Task: estimate the HSE06 ΔSCF on r²SCAN geometries result for a Ga atom (neighbours O at 1.83, 1.83 and 1.88 Å; H at 1.59 Å; nearest metal Zn at 3.06 Å; 1.59 Å from the defect) at an O vacancy holding two H (charge 0; as two H on metals; the missing O was bonded to 2 Ga and 2 Zn; nearest metals Ga at 1.8 Å, Zn at 2.1 Å, Ga at 2.7 Å, Zn at 2.7 Å and Zn at 3.6 Å) in amorphous InGaZnO4 of low density (5.24 g/cm³) (remark: not checked against measurements; a learned potential made the glass; includes a lasting rearrangement of the glass).
Answer: core-level Ga 2p binding-energy shift (relative to its element's mean in the defect-free film) -0.07 eV